Simulation summary

Crystal; System; Method; Remark; Result
OH-terminated amorphous Al₂O₃ (7.2 OH nm⁻²); "surface O atom (bonded to 2 Al; 4.8 Å below the adsorbate-free surface's top heavy atom) beside reacted Mo(NMe2)4 (turned into C8H25MoN4 (with H from the slab, on O)), adsorbed at a surface density of 0.90 × 10¹⁴ per cm²"; HSE06 ΔSCF on r2SCAN+rVV10 geometries; "its lab check passed, but had no case like this; one small patch, and a learned potential made the glass; the surface is metastable, as it has a lower form; other products may be lower"; "O 1s XPS peak position on a binding-energy scale zeroed at the adsorbate-free surface's vacuum level and calibrated with one measured line 534.70 eV; O 1s CLS relative to the substrate component -1.29 eV"
amorphous Si₃N₄ with 4.3 NH₂ and 4.3 NH per 100 Å² of surface; "WCl5 adsorbed on a full inhibitor layer of acetic acid (bound by AcOH + NH2* → C2H3O2* + NH3; 4.3 per nm²), 1.16 nm² slab cell, gas phase at 10 Pa"; transition-state theory on HSE06-D3(BJ)//r2SCAN+rVV10; "not checked against measurements; one patch of a glass that a learned potential made; the slab has a lower form; with estimated vibrations"; log10(θ) at adsorption-desorption equilibrium for the intact molecule, 400 °C, reactions ignored -6.3
amorphous form of InGaZnO₄; "Zn atom (neighbours O at 1.94, 1.96, 1.97 and 2.13 Å; nearest metal Zn at 2.87 Å; 2.11 Å from the defect) at an O vacancy (charge +2; the missing O was bonded to 1 In and 3 Zn; nearest metals Zn at 2.0 Å, Zn at 2.1 Å, In at 2.3 Å, Zn at 2.6 Å and In at 3.2 Å)"; r²SCAN; "not checked against measurements; a learned potential made the glass; without the cell's charged background, about 0.2 eV higher per unit of positive charge; with the core hole its sign may differ"; "initial-state Zn 1s binding energy relative to the average for zinc in the defect-free film 0.41 eV; change in the atom's initial-state Zn 1s binding energy on introducing the defect 0.93 eV"
α-cristobalite SiO2(101) with 4.9 NH2 per nm²; gain peak (mostly the free N-H stretch of weakly hydrogen-bonded NH2 bonded to Hf and Si) in the infrared difference spectrum (after less before, reacting groups only, field normal to the surface, 20 cm-1 line width) of the step N-H* + Hf(NEtMe)4 → N-Hf(NEtMe)3* + HNEtMe, 1.6 nm² cell; r2SCAN+rVV10; "such values missed their lab check in r2SCAN+rVV10; one of several forms of this termination; the product may have lower forms"; harmonic normal-mode frequency 3447 1/cm
the gas-phase reaction Al(Me-amd)Cl2 → Al(CH3)Cl2 + CH3NCNCH3; Me-amd: N,N'-dimethylacetamidinate; RPBE//PBE0-D3(BJ); not checked against measurements; enthalpy of reaction at 298 K 205.6 kJ/mol
gaseous NbH3; name: niobium trihydride; B2GP-PLYP-D3(BJ)//ωB97X-D3(BJ); "not checked against measurements; a structure keeps a stray imaginary mode"; "first vertical ionization energy 8.30 eV; ionization energy (adiabatic) 8.00 eV; EA_vert 1.14 eV; adiabatic electron affinity Eea 1.27 eV"
the gas-phase dissociative electron attachment e⁻ + ZnCl2(SMe2) → ZnCl(SMe2) + Cl⁻; -; B2GP-PLYP-D3(BJ)//ωB97X-D3(BJ); not checked against measurements; Eth (thermochemical, 0 K) 1.04 eV
shorted thin-film capacitor of wurtzite-structured AlN(0001) with Al-terminated NiAl(001) as top and bottom electrodes; film thickness 8 cation planes, CsCl-structured NiAl strained in-plane to match the film, atomically sharp interfaces, single-domain state; PBEsol on r2SCAN+rVV10 geometries; "the same calculation in r2SCAN+rVV10 missed its lab check; the electrode is strained by up to 6.0%; includes any change in the interface's bonding"; electron barrier change ΔΦn upon polarization switching (away from the electrode minus toward it) -0.86 eV